Simulation summary

DD-PBE0 on HSE06 geometries run on zircon (ZrSiO4), lanthanum–lanthanum complex (La_Zr–La_Zr), charge -1, spin 1/2, about Cs symmetry, nucleus: Zr with 8 O at 2.08 to 2.32 Å, 4.53 Å from the atom with the most spin finished: C_Q(⁹¹Zr) = -22.4 MHz, N↑ − N↓ in the atom's Voronoi cell = -0.005 electrons
PBEsol on HSE06 geometries run on monoclinic zirconium dioxide (space group P21/c), chlorine–vacancy complex (Cl_O–V_O), charge 0, spin 1/2, on the O site with 3 Zr at a mean 2.09 Å and the O site with 3 Zr at a mean 2.09 Å, about C1 symmetry, nucleus: Zr with 6 O at 2.03 to 2.32 Å, 4.01 Å from the atom with the most spin (remark: not checked against measurements; the sign means little, as η is near 1) finished: C_Q(⁹¹Zr) = -40.4 MHz
r2SCAN on HSE06 geometries run on HZO (space group Pc), aluminum–nitrogen complex (Al_Hf–N_O), polar orthorhombic phase, Hf and Zr in alternate (001) planes, charge +3, spin 1/2, on the O site with 2 Hf and 1 Zr at a mean 2.11 Å, about C1 symmetry, nucleus: Zr with 7 O at 2.05 to 2.32 Å, 3.11 Å from the atom with the most spin finished: C_Q(⁹¹Zr) = -24.2 MHz, N↑ − N↓ in the atom's Voronoi cell = 0.012 electrons
PBEsol on HSE06 geometries run on wurtzite AlN (space group P63mc), Ti on Al's site next to Zr on Al's site, charge 0, spin 1, about Cs symmetry, nucleus: Zr with 5 N at 2.03 to 2.70 Å, part of the defect, 2.81 Å from the atom with the most spin (remark: not checked against measurements; the ground state is unsure; the sign means little, as η is near 1) finished: C_Q(⁹¹Zr) = 33.5 MHz